{"formula": "HfMoSi", "sg": "Pnma, #62", "xc": "AM05", "electronic density of states near the Fermi level (within about 0.4 eV) [states/eV per atom]": 0.455}
{"formula": "Sc6As2Te3Se", "sg": "C2/m", "case": "neutral Sc vacancy (next to 2 As, 1 Se and 3 Te), 36-atom cell", "xc": "DFT (LDA)", "electronic density of states near the Fermi level (within about 0.4 eV) [states/eV per atom]": 0.469}
{"formula": "MgTaRh₂", "sg": "I4/mmm, #139", "case": "neutral point defect V_Mg, 32-atom host supercell", "xc": "DFT-r2SCAN", "electronic density of states near the Fermi level (within about 0.4 eV) [states/eV per atom]": 0.368}
{"formula": "Cs₃PtO₄", "sg": "I4/mmm, #139", "case": "point defect Se_O, site fraction 1/16", "xc": "DFT-HSE06", "remark": "doubtful: the cells may differ in a second way, such as a distortion that only some of them made, so their differences needn't come from the stated change", "electronic density of states near the Fermi level (within about 0.4 eV) [states/eV per atom]": 0.571}
{"formula": "NbFeB₄", "sg": "P6/mmm, #191", "xc": "DFT-HSE06", "electronic density of states near the Fermi level (within about 0.4 eV) [states/eV per atom]": 0.232}
{"formula": "W", "sg": "Pm-3n", "case": "Ca substituting for W (12-fold site), 1 in 32", "xc": "MS0", "electronic density of states near the Fermi level (within about 0.4 eV) [states/eV per atom]": 0.541}
{"formula": "Y₈CuSe₇", "sg": "I4/mmm, #139", "case": "point defect Te_Se (site 2 of 2), site fraction 1/14", "xc": "r2SCAN+SOC", "electronic density of states near the Fermi level (within about 0.4 eV) [states/eV per atom]": 0.432}
{"formula": "Bi2Te3-type In₂Te₃", "sg": "R3̄m, #166", "case": "point defect Zr_In, site fraction 1/14", "xc": "vdW-DF3-opt1", "electronic density of states near the Fermi level (within about 0.4 eV) [states/eV per atom]": 0.378}
{"formula": "Pd₅AuAl₆", "sg": "P2/m, #10", "case": "point defect Ag_Pd (site 2 of 3), site fraction 1/20", "xc": "OFR2", "electronic density of states near the Fermi level (within about 0.4 eV) [states/eV per atom]": 0.279}
{"formula": "Mg₂ScWO₆", "sg": "R3, #146", "case": "point defect Li_Mg (site 2 of 2), site fraction 1/8", "xc": "DFT-PBEsol", "electronic density of states near the Fermi level (within about 0.4 eV) [states/eV per atom]": 0.495}
{"formula": "TaMoS4", "sg": "R3m", "case": "Bi substituting for Ta, 1 in 4", "xc": "HSE06+D3(BJ)", "electronic density of states near the Fermi level (within about 0.4 eV) [states/eV per atom]": 0.107}
{"formula": "Mg4In4Sn", "sg": "I4/mmm", "case": "neutral Sn interstitial, 27-atom cell", "xc": "HSE12s", "electronic density of states near the Fermi level (within about 0.4 eV) [states/eV per atom]": 0.349}
{"formula": "CoNi₂AgAl₄", "sg": "P4/mmm, #123", "xc": "HISS", "electronic density of states near the Fermi level (within about 0.4 eV) [states/eV per atom]": 0.195, "spin polarization ratio near the Fermi energy [%]": -17.36, "maximum local spin moment [μB]": 1.548}
{"formula": "A15 Nb₃Au", "case": "point defect Mn_Nb, site fraction 1/24", "xc": "DFT-r2SCAN", "electronic density of states near the Fermi level (within about 0.4 eV) [states/eV per atom]": 1.029, "spin polarization ratio near the Fermi energy [%]": -0.24, "M_tot per cell [μB]": 7.074, "maximum local spin moment [μB]": 3.813}
{"formula": "Nb2WMoSe8", "sg": "P-6m2", "xc": "rev-vdW-DF2", "electronic density of states near the Fermi level (within about 0.4 eV) [states/eV per atom]": 0.420}
{"formula": "Sr₂LaCu₉", "sg": "C2/m, #12", "case": "neutral point defect La_Sr, 36-atom host supercell", "xc": "optPBE-vdW", "electronic density of states near the Fermi level (within about 0.4 eV) [states/eV per atom]": 0.544}
{"formula": "Nb4Mo2SiGe3", "sg": "Amm2", "xc": "SCAN", "electronic density of states near the Fermi level (within about 0.4 eV) [states/eV per atom]": 0.590}
{"formula": "Ti₄AuZn", "sg": "P4/mmm, #123", "case": "point defect Zr_Ti (next to 8 Ti and 4 Zn), site fraction 1/16", "xc": "DFT-HSE06", "electronic density of states near the Fermi level (within about 0.4 eV) [states/eV per atom]": 0.464}
{"formula": "cubic Laves phase TiCr₂", "xc": "DFT-PBEsol", "electronic density of states near the Fermi level (within about 0.4 eV) [states/eV per atom]": 0.664}
{"formula": "FePt6Cu", "sg": "Fm-3m", "xc": "DFT-HSE06", "remark": "not the ground state", "electronic density of states near the Fermi level (within about 0.4 eV) [states/eV per atom]": 0.495, "spin polarization ratio near the Fermi energy [%]": 10.08, "maximum local spin moment [μB]": 3.776}
{"formula": "Ti₂V₃C₄", "sg": "C2/m, #12", "xc": "vdW-DF3-opt2", "electronic density of states near the Fermi level (within about 0.4 eV) [states/eV per atom]": 0.436}
{"formula": "Pd₁₃Al₉", "sg": "P3̄m1, #164", "xc": "r2SCAN+rVV10", "electronic density of states near the Fermi level (within about 0.4 eV) [states/eV per atom]": 0.293}
{"formula": "Cu7Ge", "sg": "Fm-3m", "xc": "MS1", "remark": "doubtful", "electronic density of states near the Fermi level (within about 0.4 eV) [states/eV per atom]": 0.307}
{"formula": "NbTi₅C₆", "sg": "P3̄m1, #164", "case": "point defect Mg_Ti (site 1 of 3), site fraction 1/20", "xc": "vdW-DF", "electronic density of states near the Fermi level (within about 0.4 eV) [states/eV per atom]": 0.212}
{"formula": "ScMn₄Al₈", "sg": "I4/mmm, #139", "case": "neutral point defect V_Mn, 26-atom host supercell", "xc": "DFT-HSE06", "electronic density of states near the Fermi level (within about 0.4 eV) [states/eV per atom]": 0.395}
{"formula": "Y₂RuNi", "sg": "Fm3̄m, #225", "case": "neutral point defect V_Y, 32-atom host supercell", "xc": "DFT-PBEsol", "electronic density of states near the Fermi level (within about 0.4 eV) [states/eV per atom]": 0.618}
{"formula": "NbW₇", "sg": "R3̄m, #166", "case": "neutral point defect Nb_W (site 2 of 3), 32-atom host supercell", "xc": "HISS", "electronic density of states near the Fermi level (within about 0.4 eV) [states/eV per atom]": 0.276}
{"formula": "BaPt₄Si₄", "sg": "I4/m, #87", "case": "point defect Cs_Ba, site fraction 1/4", "xc": "DFT-r2SCAN", "electronic density of states near the Fermi level (within about 0.4 eV) [states/eV per atom]": 0.207}
{"formula": "Mg₅AgSn₄", "sg": "P4/mmm, #123", "case": "neutral point defect Hᵢ, 40-atom host supercell", "xc": "DFT-PBEsol", "electronic density of states near the Fermi level (within about 0.4 eV) [states/eV per atom]": 0.423}
{"formula": "Cu14ZnSn", "sg": "Amm2", "xc": "HISS", "electronic density of states near the Fermi level (within about 0.4 eV) [states/eV per atom]": 0.215}
{"formula": "Co₄Cu₇Al", "sg": "Cm, #8", "case": "neutral point defect V_Co (next to 1 Al, 2 Co and 9 Cu), 36-atom host supercell", "xc": "optPBE-vdW", "electronic density of states near the Fermi level (within about 0.4 eV) [states/eV per atom]": 0.804, "spin polarization ratio near the Fermi energy [%]": -50.60, "M_tot per cell [μB]": 13.53, "maximum local spin moment [μB]": 1.310}
{"formula": "ZrIr₂", "sg": "I4₁/amd, #141", "case": "point defect Nb_Zr, site fraction 1/8", "xc": "DFT-HSE06", "electronic density of states near the Fermi level (within about 0.4 eV) [states/eV per atom]": 0.403}